formula; space group; case; method; computed bandgap energy [eV]; expt.
Cd₂Sn₂ZnSe₅; #160; under 4.5 GPa pressure; LAK; 0.00; -
Hg6TeSe5; P1; on the lattice of Cd6TeSe5; HSE06; 0.92; -
BaBiSbB₂O₇; #146; -; RS-DDH; 4.28; -
BaLaFe₂O₅; #123; collinear AFM, moments changing sign from one (001) plane to the next; MS-B86bl; 0.00; -
Sr₂SnF₈; #12; -; DD-r²SCANH; 10.17; -
InCu₂SnBi; #12; -; HSE06; 0.00; -
In₂GaBNP₃; #1; (010) in-plane biaxial strain of +2%; AM05; 0.22; -
LiIrSi₂O₆; #146; -; vdW-DF2; 2.87; -
CdZn4Se4Te; R3m; +2% biaxial strain in the (0001) plane; HSE06; 0.80; -
Ti₂RhNiAg₂Al₂; #42; -; HSE06; 0.00; -
Be2HgSSe2; Cmc21; -; SCAN0; 3.78; -
C4H12Br4FeP; F-43m; at 0.5 GPa; r2SCAN; 1.76; -
AlB₄N₃As₂; #160; -; HSE06; 0.00; -
NiAs-type PtSn; -; [11-20]–[1-100] shear strain: +3.6%; HSE06; 0.00; unstrained PtSn (B8_1, P63/mmc): band gap 0 eV (a metal, no gap)
TiO₂; #194; -; LDA; 3.28; TiO2 (phase not stated): band gap 3.0 eV (bulk)
WNb₂Ge₂Si₄; #12; -; PBEsol; 0.00; -